Simulation summary

monoclinic ordered Sc3AsSe1.5S0.5 [C2]; r2SCAN+rVV10 (remark: doubtful: it includes the strain energy of another functional's geometry); energy of mixing from Sc3AsSe2 and Sc3AsS2 in the Immm structure 1.428 meV/atom